* TiAuGa2 [P4/mmm]: MACE-MPA-0 (machine-learned potential) frequency of the lowest Γ-point optical mode (negative values denote imaginary frequencies) 77.23 cm^-1
* tungsten triselenide [Pm-3m, No. 221], under biaxial strain of +2.4% in the (001) plane, other dimensions fixed: vdW-DF-cx (remark: without LO-TO splitting) ω_max(Γ) 225 cm^-1
* C6Hf2Mo3V [P3m1, No. 156]: HSE06 near-Fermi-level density of states (DOS, window half-width ≈ 0.4 eV) 0.309 states/eV per atom
* ordered Zn0.2Hg0.8Se0.4Te0.6 [I-4m2, No. 119]: r2SCAN theoretical density 7.383 g/cc, avg. NN distance r_NN 2.702 Å, lattice parameter a 4.479 Å, unit-cell edge length c 31.58 Å, ⟨d⟩ from the Zn site to its 4 NNs 2.668 Å
* BaBr6LaNa [P3, No. 143]: PBEsol frequency of the lowest Γ-point optical mode (negative values denote imaginary frequencies) 51.75 cm^-1, one-third of the trace of the high-frequency dielectric tensor 4.103, n_∞ (orientational average) 2.026, birefringence Δn (n_e − n_o) 0.053
* CuAu-type IrNb, +0.8% equibiaxial strain in (110): PBEsol near-Fermi-level density of states (DOS, window half-width ≈ 0.2 eV) 0.829 states/eV per atom, ⟨v_F⟩ 6.150 10⁵ m/s, E(ε) − E(0) 1.896 meV atom⁻¹, average in-plane stress (tensile positive) 2.288 GPa
* ordered Mg0.5Cd0.25Zn0.25Se [Cm, No. 8]: r2SCAN effective mass of electrons 0.17 m_e
* Cl4Cs2Yb [I4/mmm, No. 139], +0.75% equibiaxial strain in (001): SevenNet-0+D3(BJ) (machine-learned potential) E(ε) − E(0) 0.573 meV atom⁻¹, average in-plane stress (tensile positive) 0.347 GPa
* Co2MnMo [P4/mmm, No. 123]: AM05 net magnetic moment μ 0.3 μ_B/atom
* mercuric chloride [P3m1, No. 156]: rVV10 formation energy per atom -0.7 eV atom⁻¹ [measured: HgCl2 (orthorhombic, Pnma): formation enthalpy -230.1 kJ/mol, or -0.7949 eV/atom (298 K)]
* cadmium metasilicate [Ibam, No. 72], cell parameters taken from ZnSiO3: PBEsol (remark: without LO-TO splitting) ω_max(Γ) 1037 cm^-1
* In2SSe2 [C2/m, No. 12]: r2SCAN calculated electronic band gap 0.9 eV